Calculated properties

B19 TiPt (Pmma) / r2SCAN meta-GGA / density of electronic states g(E) within roughly 0.4 eV on either side of the Fermi level: 0.893 states/eV per atom
niobium molybdenum nitride NbMoN2 (Pmm2), C at the N position (next to 2 Mo and 4 Nb), 12.5% C / GGA-PBEsol / density of electronic states g(E) within roughly 0.4 eV on either side of the Fermi level: 0.322 states/eV per atom
TaWS4 (P-6m2) / DFT-LDA / density of electronic states g(E) within roughly 0.4 eV on either side of the Fermi level: 0.335 states/eV per atom
Nb2GaC MAX phase / PW91 / density of electronic states g(E) within roughly 0.4 eV on either side of the Fermi level: 0.414 states/eV per atom
rutile VO2 (P42/mnm) / GGA-PBE / density of electronic states g(E) within roughly 0.4 eV on either side of the Fermi level: 0.544 states/eV per atom / spin polarization near E_F: 85.46 % / largest on-site spin moment: 1.050 μB
tetragonal Fe2B (I4/mcm), neutral missing B atom, 24-atom cell / r2SCAN meta-GGA / density of electronic states g(E) within roughly 0.4 eV on either side of the Fermi level: 0.564 states/eV per atom / spin polarization near E_F: -44.82 % / total spin magnetic moment of the cell: 38.13 μB / largest on-site spin moment: 2.611 μB
intermetallic Mg3CdCu8 (P-4m2), neutral missing Mg atom (next to 12 Cu and 4 Mg), 24-atom cell / r2SCAN meta-GGA / density of electronic states g(E) within roughly 0.4 eV on either side of the Fermi level: 0.344 states/eV per atom
Ta2W3C2N3 (P3m1), H at the N position (site 1 of 3), 11.1% H / GGA-PBE / density of electronic states g(E) within roughly 0.4 eV on either side of the Fermi level: 0.254 states/eV per atom
SnGeSb2 (R3m), Se at the Sb position (next to 1 Ge and 3 Sn), 12.5% Se / GGA-PBEsol / density of electronic states g(E) within roughly 0.4 eV on either side of the Fermi level: 0.344 states/eV per atom
rutile-type IrO2, Al at the Ir position, 1 in 8 / PW91 / density of electronic states g(E) within roughly 0.4 eV on either side of the Fermi level: 0.443 states/eV per atom
LaAuGe (P63mc), Al substituting for Ge, 25% Al / rSCAN / density of electronic states g(E) within roughly 0.4 eV on either side of the Fermi level: 0.434 states/eV per atom
hafnium tantalum selenide HfTaSe4 (P-3m1), neutral missing Hf atom, 24-atom cell / rev-vdW-DF2 / density of electronic states g(E) within roughly 0.4 eV on either side of the Fermi level: 0.607 states/eV per atom
famatinite Cu3SbS4 (I-42m), Si substituting for Sb, 1 in 4 / r2SCAN meta-GGA / density of electronic states g(E) within roughly 0.4 eV on either side of the Fermi level: 0.256 states/eV per atom
Sn2Mo2SSe7 (P3m1), neutral missing Se atom (site 2 of 7), 36-atom cell / rev-vdW-DF2 / density of electronic states g(E) within roughly 0.4 eV on either side of the Fermi level: 0.511 states/eV per atom
Ti2NP (R-3m), Se at the P position, 25% Se / GGA-PBEsol (remark: doubtful: the average over energy may be far from the value at the Fermi level itself, and can even change the other way) / density of electronic states g(E) within roughly 0.4 eV on either side of the Fermi level: 0.461 states/eV per atom
Be2YN2Br (P-6m2), neutral missing Y atom, 24-atom cell / r2SCAN meta-GGA (remark: doubtful) / density of electronic states g(E) within roughly 0.4 eV on either side of the Fermi level: 0.369 states/eV per atom